Computed values

Formula, Space group, System, Theory, Result
NaMoF₆(001) surface, Fm3̄m, thickness t = 8.4 Å, HSE03, net spin moment 0.12 Bohr magnetons per atom
Nb₅CrMn₄, P4/mmm, -, r²SCAN, net spin moment 0.08 Bohr magnetons per atom
CaAg₂SiS₄, I222, -, HSE, median optical transition energy 6.673 eV
Ni₃Cu₄(100) surface, C2/m, thickness t = 10.8 Å, r2SCAN+rVV10, net spin moment 0.23 Bohr magnetons per atom